DFT results

Calculations on a (110) film of ScAuAgGa (about 9 Å thick, with Cu for the outermost Ag) with BEEF-vdW yield a WF of 4.10 eV.